First-principles data

1. 4H-silicon carbide, C–H complex (C_i–H_i), 4H polytype, charge 0, Cs symmetry, local vibrational mode: the 2nd highest of 7, a bend or wag of H across its bond to C: RPBE at r²SCAN's lattice harmonic vibrational wavenumber 1434 cm^-1
2. HfO2 (polar orthorhombic Pca2₁) doped with Mg on 9.38% of the cation sublattice and charge-balanced by vacancies on 4.69% of O sites, stress-free, one quasi-random Hf29Mg3O61 cell, single domain, axis 1 the long one and 3 along the polarization as counted from fluorite: DFT (PBEsol) (remark: not checked against measurements; uncertain, as one strain is very soft; functionals disagree widely) piezoelectric coefficient d33 -2.2 pm/V
3. Y/Nb co-substituted Pca2₁ HfO2 (Y on 6.25% of cation sites, Nb on 6.25% of cation sites), stress-free, one quasi-random Hf28Y2Nb2O64 cell: r²SCAN+rVV10 ECN(O) 3.4, mean bond length at O sites 2.128 Å
4. InGaZnO4 (amorphous), O atom (neighbours Ga at 1.89 Å (which has 4 O), In at 2.12 Å (6 O), Zn at 2.17 Å (4 O), In at 2.19 Å (5 O); 2.78 Å from the defect) at an O vacancy (charge 0; the missing O was bonded to 1 In, 1 Ga and 2 Zn; nearest metals In at 1.7 Å, Zn at 1.9 Å, Zn at 2.1 Å, Ga at 2.6 Å and In at 3.3 Å): LAK ΔSCF on r²SCAN geometries (remark: not checked against measurements; a learned potential made the glass) O 1s BE shift vs. mean O BE of the defect-free film 0.57 eV
5. aqueous-phase [Co(H2O2)(O2)(H2O)4]+, octahedral, quintet, ligand bound by 1 O and 1 OH, protonated at O and coordinated O; ligand, in any protonation state: peroxide: ωB97M-V/SMD//B3LYP-D4 with no outer waters (remark: a ligand is largely a radical, so the oxidation state is only formal) IAO net charge q(Co) 1.41 e, intrinsic atomic orbital (IAO) charge of the H2O2 ligand -0.08 e, intrinsic atomic orbital (IAO) charge of the O2 ligand -0.74 e, mean IAO partial charge on the H₂O ligands 0.10 e, net atomic charge of the most positive H from IAO population analysis 0.442 e, spin population on Co 2.78
6. TiAl3 (titanium trialuminide) (I4/mmm, no. 139), Ge substitutional on Al, the lowest of the inequivalent sites, rich limits set by the pure elements or spontaneous vacancies, ignoring other compounds: optB86b-vdW on r²SCAN geometries (remark: not checked against measurements) dissolution energy of Ge from bulk Ge (Ti-rich) -0.71 eV, dissolution energy of Ge from bulk Ge (Al-rich) -0.17 eV
7. gas-phase reaction Ca(OiPr)2 → Ca(OH)(OiPr) + propene: CCSD(T)//PBE0-D3(BJ) (remark: not checked against measurements) one-step activation enthalpy at 298 K 269.3 kJ mol⁻¹
8. process e⁻ + SnCl3(OSiH3) → SnCl3⁻ + SiH3O (DEA, gas phase): ωB97M-V//ωB97X-D3(BJ) (remark: not checked against measurements) thermochemical threshold at 0 K -0.32 eV